{"compound": "wurtzite GaN", "space_group": "P6₃mc", "system": "Sn atom occupying a Ga lattice site adjacent to a Fe atom occupying a Ga lattice site, charge 0, spin 2, about Cs symmetry, nucleus: Ga with 4 N at 1.91 to 1.96 Å, 3.13 Å from the atom with the most spin, mean of 2 alike", "method": "PBEsol on HSE06 geometries", "remark": "the isotropic part lacks core polarization", "⁶⁹Ga isotropic hyperfine coupling [MHz]": 14.4, "axial hyperfine coupling constant b of ⁶⁹Ga (with A∥ = a + 2b) [MHz]": 0.87}